Simulation summary

## bare TiN(100) versus hydroxylated monoclinic ZrO2(-111), with 4.5 bridging OH per nm², initial uptake of tetrakis(dimethylamido)zirconium with no inhibitor, precursor pressure of 10 Pa
transition-state theory on rev-vdW-DF2//r2SCAN+rVV10 (no better than guessing on published processes) results
remark: this method missed its lab check on sticking probabilities; first steps on ideal surfaces, not a film's selectivity; this approach missed its lab check on selectivity; uptake on TiN(100) may be too high; uptake on ZrO2 may be too high
lg of the uptake rate on TiN(100) relative to that on ZrO2, at 150 °C: 0.0
lg of the uptake rate on TiN(100) relative to that on ZrO2, at 250 °C: 0.0
lg of the uptake rate on TiN(100) relative to that on ZrO2, at 350 °C: 0.0